Computed values

According to r2SCAN, ZrNbSnC (zirconium niobium tin carbide) (P-3m1) has an ε′(633 nm) of 2.5 and an imaginary part of the dielectric function at 633 nm of 17.
At the r2SCAN level, Ti2VPt intermetallic (P4/mmm) shows a formation energy of -0.59 eV/atom.
According to r2SCAN, SrMgAg2Au4 intermetallic (R-3m) has a cell volume per atom of 20.8 A^3/atom.
At the r2SCAN level, WCo2Rh (Ama2) shows a DOS at the Fermi level (SOC included) of 0.59 per eV per atom and an atomisation energy per atom including spin-orbit effects of 5.53 eV/atom.
At the r2SCAN level, NbNi2Ru intermetallic (P4/mmm) shows a minimum Nb–Ru interatomic distance of 2.59 Å and a Ni–Ni nearest-neighbor distance of 2.59 Å.
At the r2SCAN level, MgCuGa (P-62m) shows a G-modulus of 43.2 GPa, a tensile modulus of 110 GPa, a Poisson's ratio σ of 0.28, a theoretical density of 5.66 g cm⁻³, an inverse volume compressibility of 80.0 GPa and a universal anisotropy index A^U of 0.61.
At the r²SCAN shifted to the HSE06 gap level, YbCoH3 (ytterbium cobalt hydride) (Pm-3m) shows a direct absorption coefficient at 589 nm of 0.00 per μm and a η_max of an ideal 0.5 μm thick solar cell (direct transitions only) of 8.2 %.
According to r2SCAN, Sr2GaTaO6 (C2/m) has a theoretical density of 7.07 g cm⁻³.
According to r2SCAN, MoNi3Zn2 intermetallic (P4/mmm) has a mean net atomic charge of Mo from Bader analysis of 0.50 e, a mean net atomic charge of Ni from Bader analysis of -0.31 e and a mean net atomic charge of Zn from Bader analysis of 0.21 e.
At the r2SCAN level, Li5NpN4 (lithium neptunium nitride) (Immm) shows a cell volume per atom of 10.7 A^3/atom.
According to r2SCAN, La12Fe6Sn intermetallic (Im-3) has a magnitude of ms(Fe) with SOC of 2.31 μ_B.
According to r2SCAN, MnFe3 intermetallic (Pm-3n) has an intraband plasma frequency of 2.89 eV, a Fermi velocity vF (rms) of 3.38 ×10⁵ m/s, a figure of merit ρ0λ of 21.9 ×10⁻¹⁶ Ω m² and a spin polarization of the current of 31 %.
According to r2SCAN, Sc3Ru2Ir intermetallic (P4/mmm) has a reflectivity for light of wavelength 450 nm of 38 %, a reflectivity for light of wavelength 550 nm of 41 %, a reflectivity for light of wavelength 633 nm of 41 % and a reflectivity for light of wavelength 650 nm of 44 %.
At the r²SCAN+rVV10 shifted to the HSE06 gap level, C30H46 (P-1) shows a direct absorption onset at α = 1 μm⁻¹ of 5.36 eV, a computed blueshift of the absorption onset from the bandgap of 0.10 eV, a direct absorption onset at α = 10 μm⁻¹ of 5.36 eV, a direct absorption coefficient at 589 nm of 0.00 per μm and a η_max of an ideal 0.5 μm thick solar cell (direct transitions only) of 0.0 %.
At the r²SCAN+rVV10 level, C30H24Cl6N4O8Zn2 (P-1) shows a splitting of the top two valence bands of 0.00 eV.
According to r2SCAN, TiNi2B4 (titanium nickel boride) (Immm) has a cell volume per atom of 8.2 A^3/atom.